First-principles data

crystal	symmetry	system	method	remark	result
orthorhombic Cs2Ni3Se4	Fmmm	-	DFT-PBE	-	formation energy -0.66 eV per atom
GeOF2	P21/c	(100) surface	r²SCAN+rVV10	-	surface energy 0.16 J/m²
crystal of germanium grown at 1100 °C with aluminum impurities at a density of 10^19.95 cm⁻³	-	-	VASP (PBEsol)	an upper limit	log10 of the compensating charge per cm³ 12
triclinic Zn2GaSe3I	P1	-	DFT-HSE06	-	calculated band gap 2.55 eV
rhombohedral YPt6B2	R-3m	(0001) slab	RPBE	-	adsorption energy of C by RPBE 3.62 eV; adsorption energy of CH3 by RPBE 0.70 eV; adsorption energy of C less that of CH3 by RPBE 2.92 eV
Te defect in 6e14 cm⁻³ doped Si of thickness 4 µm	-	-	drift-diffusion with capture rates from HSE06-corrected PBE levels and PBE couplings	-	log10 of the dark current -18.6 A/cm²
cation-first MgCd3S3Te/InAs interface with InAs under −1.5% strain	-	-	DFT-PBEsol	-	size of the barrier's strain 0.682 %
monoclinic TaP2	C2/m	(1 0 -1) slab	DFT-r2SCAN	-	work function 5.32 eV